We ran r²SCAN+rVV10 on orthorhombic perovskite BaTiO3(010) covered by monoclinic AlGa3N4(010) [wurtzite (11-20)] and found that its W_sep is 1.45 J/m2, its shortest nearest-neighbor distance across the interface is 1.82 angstrom and its interfacial dipole is 1.15 eV.
We ran r²SCAN+rVV10 on cubic perovskite KTaO3(100) covered by rhombohedral RbTmO2(0001) and found that its W_sep is 0.328 J/m2, its shortest nearest-neighbor distance across the interface is 2.61 angstrom and its interfacial dipole is -0.593 eV.
We ran r²SCAN+rVV10 on orthorhombic CdP2(110) covered by 3C-Ag(111) (remark: this method failed a lab check: work of separation) and found that its W_sep is 1.13 J/m2.
When zircon GdVO4(100) covered by trigonal Hf2N2S(0001) is calculated with r²SCAN+rVV10, the W_sep is 1.20 J/m2, the shortest nearest-neighbor distance across the interface is 2.08 angstrom and the interfacial dipole is 0.387 eV.
We ran r²SCAN+rVV10 on P63/mmc Li3P(0001) on F-43m InP(111)A, fit 2 and found that its W_sep is 1.33 J/m2, its shortest nearest-neighbor distance across the interface is 2.49 angstrom and its interfacial dipole is -1.33 eV.
We ran r²SCAN+rVV10 on Fm-3m Au(111) on P42/nmc ZrO2(001) (remark: this method failed a lab check: work of separation) and found that its W_sep is 0.637 J/m2.
When R-3m CuGaO2(01-12) on Fm-3m MgO(100) is calculated with r²SCAN+rVV10, the W_sep is 1.54 J/m2, the shortest nearest-neighbor distance across the interface is 1.98 angstrom and the interfacial dipole is 1.78 eV.
When an Al3Sc(111)/orthorhombic perovskite-type LaScO3(100) stack is calculated with r²SCAN+rVV10 (remark: this method failed a lab check: a work of adhesion's change between two substrates), the W_sep is 1.28 J/m2, the work of adhesion Wad (at most 2γ_metal) is 1.28 J/m2 and the equilibrium wetting angle θeq is 98.4 deg.